Calculated properties

gas-phase reaction Bi(OSiMe3)3 → Bi(OSiMe3)2 + OSiMe3
functional: a collision-limit estimate on PBE0-D3(BJ)
remark: not checked against measurements
log10 of an upper bound on the high-pressure rate constant in s⁻¹ (200 °C): -17.0
log10 of an upper bound on the high-pressure rate constant in s⁻¹ (300 °C): -10.4
log10 of an upper bound on the high-pressure rate constant in s⁻¹ (400 °C): -5.8

α-Si$_{3}$N$_{4}$ (P31c, trigonal), Ti incorporated on the Si sublattice, Wyckoff position 6c, coordinated by 4 N at an average distance of 1.74 Å
functional: r2SCAN with HSE06 band edges
remark: less sure for a partly filled d or f shell; may be too deep; the carriers may be the host's own; a charge may not be stable; the host's gap may be too narrow; this method missed its lab check
transition level above valence band (-1/-2): 5.63 eV
transition level below conduction band (-1/-2): 0.50 eV

pair of neutral Rb and Cs atoms in vacuum, lowest electronic state obtained, classical binary collision, repulsive part of the potential only, energy in the centre-of-mass frame
functional: scalar-relativistic LDA
remark: not checked against measurements
momentum-transfer cross section (at 100 eV): 6.11 Å²
momentum-transfer cross section (at 300 eV): 3.60 Å²
momentum-transfer cross section (at 1000 eV): 1.88 Å²
momentum-transfer cross section (at 3000 eV): 0.992 Å²

atomic bromine adsorbed on molybdenum (110) with carbon preadsorbed at 8.9 atoms/nm², in-plane cell area 1.12 nm²
functional: RPBE//rev-vdW-DF2
remark: the same calculation in rev-vdW-DF2 missed its lab check on clean surfaces; the surface itself rearranges; the layer rearranges into a lower form than its reference; the layer has a lower arrangement that the search missed; may include a further rebuilding of the surface
adsorption energy (negative if bound): -3.53 eV
change in adsorption energy from the clean surface (positive if weaker): -0.08 eV

Ge (Fd-3m), In on Ge's site at the intrinsic stacking fault on (111), charge 0, with its carrier, as in a heavily doped crystal
functional: r2SCAN (VASP)
remark: not checked against measurements
segregation energy (on the site nearest the fault plane, negative if bound): -0.101 eV

ZrO$_{2}$ in space group Pca2₁ (No. 29), (111) thin film under -3% biaxial strain
functional: DFT-PBEsol
remark: not checked against measurements
mean static permittivity (at fixed strain): 24.9
static permittivity normal to the film (at fixed strain): 26.7
mean optical permittivity: 5.54
static permittivity along the long axis a (at fixed strain): 21.0
static permittivity along b (at fixed strain): 26.1
static permittivity along the polar axis c (at fixed strain): 27.6

Al$_{2}$Ti (Cmmm, orthorhombic), Al randomly substituted for Ti, 19% of Ti sites, equivalent to 6.2 per 100 total lattice sites
functional: r2SCAN on PBEsol geometries
density of states at the Fermi level: 0.46 states/(eV atom)

In$_{2}$O$_{3}$ with an amorphous structure, O atom (bonded to 4 In at 2.06 to 2.28 Å), melt-quench model no. 4, without defects
functional: LAK on r2SCAN geometries
remark: such values missed their lab check; a learned potential made the glass
quadrupole coupling C_Q of ¹⁷O: -2.36 MHz

amorphous 1:1:4 indium-gallium-zinc oxide, Zn atom (bonded to 5 O at 1.95 to 2.48 Å), melt-quench model no. 4, without defects
functional: DFT-r2SCAN
remark: such values missed their lab check; a learned potential made the glass; the sign means little, as η is near 1
quadrupole coupling C_Q of ⁶⁷Zn: 9.5 MHz
field-gradient asymmetry η: 0.90

TiCl$_{3}$(ads) on Si-terminated TiSi$_{2}$(111), C54 phase
functional: RPBE//rev-vdW-DF2
remark: the same calculation in rev-vdW-DF2 missed its lab check
adsorption energy (negative if bound): -0.89 eV
formation energy (against Ti(s), HCl(g) and H2(g)): -3.72 eV

the gas-phase dissociative ionization e⁻ + Ti(MeCp)I3 → TiI3 + MeCp⁺ + 2 e⁻
functional: r2SCAN-D4//ωB97X-D3(BJ)
remark: not checked against measurements; the double hybrid and the other functionals disagree; a ground state's spin is unsure
thermochemical threshold energy at 0 K: 11.14 eV

the gas-phase oxidative addition Ni(CO)3 + HCl → NiHCl(CO)3
functional: PW6B95-D3(BJ) on a saddle from the learned potential OrbMol-v2
remark: not checked against measurements; DFT didn't confirm this saddle
transition-state electronic energy relative to the separated reactants (singlet path): 64.0 kJ/mol

diamond cubic Si, Zn substitutional, charge q = 0, 2S = 2
functional: DFT-PBEsol
remark: rough, as its electronic state depends on the k-points
on-site force constant of Zn (softest direction): 6.4 eV/Å²
on-site force constant of Zn (intermediate direction): 6.4 eV/Å²
on-site force constant of Zn (stiffest direction): 9.4 eV/Å²

gaseous ZnCl(NEt2)⁺, doublet, cation of: chloro(diethylamido)zinc
functional: ωB97X-D3(BJ)
Hirshfeld charge on the Zn atom: 0.63 e
Hirshfeld charge on the Cl atom: -0.20 e
Hirshfeld charge on the diethylamido ligand: 0.57 e
Hirshfeld spin population on the Zn atom: 0.04
Hirshfeld spin population on the Cl atom: 0.00
Hirshfeld spin population on the diethylamido ligand: 0.95

the first transition state in the aqueous oxidation of the Si-Si bond of Si(SiH3)(CH3)(OH)-SiH3 (a cluster model of silicon with carbon) by H2O2, 3 further explicit waters, etchant at 1 mol/L, multistep oxidation; at this point: Si-O forms and 2 H transfers
functional: ωB97M-V/SMD//B3LYP-D4
Si-Si Wiberg bond order (bond to the leaving group): 0.91
intrinsic atomic orbital charge on the central Si: 0.93 e
intrinsic atomic orbital charge on the leaving Si: 0.30 e
Si-O Wiberg bond order (forming bond): 0.41

CuAl$_{2}$ (I4/mcm, tetragonal), freestanding 1.84 nm thick membrane with (110) surface orientation, made, ordered fluorine adsorption at 4.9 atoms/nm² on the upper face of a slab of 17 atomic planes, each side ending in Al initially 1.35 Å from the Al plane beneath, conduction along [001] at 300 K
functional: DFT-r2SCAN
remark: not checked against measurements
ballistic conductance per width (Fermi level shifted by -0.2 eV): 15.6 G₀/nm
ballistic conductance per width (Fermi level shifted by -0.1 eV): 15.4 G₀/nm
ballistic conductance per width (Fermi level shifted by +0.1 eV): 15.0 G₀/nm
ballistic conductance per width (Fermi level shifted by +0.2 eV): 15.4 G₀/nm

monoclinic HfO2 (P21/c), interstitial Rh, net spin 1 μB at charge +2 and 0 μB at charge +1
functional: DD-r2SCAN
remark: such values missed their lab check
emission width at 0 K (electron capture at charge +2): 0.51 eV

CaSi$_{2}$ (R$\bar{3}$m, rhombohedral), interstitial Ca
functional: r2SCAN + transition-state theory with r2SCAN vibrations
remark: this method missed its lab check on diffusion in compounds
log10 of the defect's own diffusion coefficient in cm²/s at 300 °C (in the basal plane): -8.5

amorphous Ga2O3
functional: DFT-r2SCAN
remark: a learned potential made the glass
share of O atoms with coordination number 2: 2 %
share of O atoms with coordination number 3: 89 %
share of O atoms with coordination number 4: 9 %
share of O atoms with coordination number 5: 0 %

amorphous InGaZnO4 with 6.9 OH per nm², surface Ga atom (bonded to 4 O, and to F of the adsorbate; 1.1 Å below the adsorbate-free surface's top heavy atom) beside the adsorbed product of the step O-H* + WF6 → O-WF5* + HF, coverage 0.86 per nm²
functional: PBEsol ΔSCF on r2SCAN+rVV10 geometries
remark: its lab check passed, but had no case like this; one small patch, and a learned potential made the glass; the surface is metastable, as it has a lower form; its calibration, in a metal, may not carry over; the product may have lower forms
core-level Ga 2p3/2 binding energy (from the vacuum level of the adsorbate-free surface, calibrated to one measured line): 1122.21 eV

Cu substituting for W at the (112)[1-10] symmetric tilt grain boundary in C11b WSi2, substituting on the most compressed W site, one solute atom per 0.82 nm²
functional: DFT-r2SCAN
remark: not checked against measurements
segregation energy from a substitutional site in bulk WSi2 (negative if bound): -0.52 eV

YAu$_{2}$Si$_{2}$ (I4/mmm, tetragonal)
functional: PBEsol + Boltzmann transport
remark: the same calculation in r2SCAN missed its lab check
electron mean free path at 295 K, as ρλ over the phonon-limited resistivity (along a): 10.2 nm
electron mean free path at 295 K, as ρλ over the phonon-limited resistivity (along c): 9.53 nm
current-weighted electron mean free path at 295 K (along a): 10.8 nm
current-weighted electron mean free path at 295 K (along c): 9.98 nm

wurtzite AlN (P63mc), Ti on Al's site, charge +1, atom: Al with 4 N at 1.88 to 1.92 Å, 3.1 Å from the defect
functional: DFT-r2SCAN
Bader charge of Al (ground state): 2.40 e
change in the Bader charge of Al (from the perfect crystal): 0.00 e

gas-phase reaction Ru(EtCp)(dmpd) + Si(OH)(NH2)3 → Ru(OSi(NH2)3)(dmpd) + EtCpH, second reactant: a molecular model of a silanol on nitride; surface modeled: silicon nitride; EtCpH: 1-ethylcyclopentadiene, dmpd: 2,4-dimethylpentadienyl
functional: ωB97M-V//ωB97X-D3(BJ)
remark: another of the model's groups binds in the highest saddle, which may lie too low
Eckart tunneling factor at the highest transition state (100 °C): 1
Eckart tunneling factor at the highest transition state (200 °C): 1
Eckart tunneling factor at the highest transition state (300 °C): 1
Eckart tunneling factor at the highest transition state (400 °C): 1